Calculated properties

* Pb3La5Sb (space group P63/mcm), neutral lead vacancy, supercell size: 36 atoms, reference: pure elements: r²SCAN formation energy 2.91 eV
* (100) HgC4N2H4Br2 surface (space group C2/m), 6.0 Å thick layer: PBEsol ionization potential (IP) 5.75 eV
* Zn4Mg2Se4STe (space group Cm): r²SCAN E_f -0.99 eV/atom
* BiGaCdTe (space group R3m): PBEsol volume 32.7 Å³ per atom
* δ-GaSe, lead-for-gallium substitution (site 2 of 4), 1 of 24 replaced: HSE06+D3(BJ) calculated highest occupied to lowest unoccupied eigenvalue gap 0.167 eV, largest atomic spin magnetic moment 0.132 μB
* Ni2ScGe3 (space group Fmmm), cobalt-for-nickel substitution (5-fold site), 1 of 8 replaced: LDA (remark: doubtful: it includes the strain energy of another functional's geometry) substitution energy 0.13 eV
* ScInMnMoO6 (space group R3): PBEsol magnetization M 0.70 μB per atom
* La3PAs2 (space group Immm): r²SCAN volume 29.1 Å³ per atom
* SnAgSb (space group F-43m), neutral hydrogen interstitial defect, supercell of 24 atoms: HSE06 calculated highest occupied to lowest unoccupied eigenvalue gap 0.000 eV
* (010) ZnCd2MgO4 surface (space group C2/m), 7.9 Å thick layer: PBEsol surface energy σ 1.52 J m-2
* IrFeV6 (space group Pm-3), neutral iron antisite on the vanadium site, supercell of 32 atoms: PBEsol density of electronic states g(E) within roughly 0.4 eV on either side of the Fermi level 0.867 states/eV per atom, DOS spin polarization near EF 1.17 %, M_tot per cell 1.099 μB, largest atomic spin magnetic moment 1.039 μB
* (100) CoPrGe3 surface (space group I4mm), 4.2 Å thick layer: SOGGA (remark: doubtful) work function Φ 4.30 eV
* Cu2AgNi (space group R3m): MACE-MPA-0 (machine-learned potential) G_VRH 42.52 GPa, polycrystalline Young's modulus (Hill) 114.6 GPa, second-order elastic constant C11 208.2 GPa, second-order elastic constant C12 103.5 GPa, second-order elastic constant C13 75.49 GPa, second-order elastic constant C33 203.0 GPa
* PtS (space group P42/mmc), silicon-for-sulfur substitution, 1 of 16 replaced: vdW-DF-cx (remark: doubtful) M_tot per cell 0.290 μB, largest atomic spin magnetic moment 0.029 μB
* (110) Y6AsN2S2 surface (space group C2/m), 15.9 Å thick layer: r²SCAN surface energy σ 1.10 J m-2
* MnZrSrBaO6 (space group F-43m): HSE06 (remark: not the ground state) ρ 6.126 g/cm^3, mean distance to the closest neighbouring atom 2.107 angstrom, a-axis length 7.971 angstrom, mean Sr–neighbor distance (12 nearest neighbors) 2.820 angstrom, mean Ba–neighbor distance (12 nearest neighbors) 2.820 angstrom